Task: estimate the DFT-r2SCAN result for C₁₄H₈O₂ (space group P2₁/c) (0.5 GPa).
Answer: calculated smallest direct gap 2.304 eV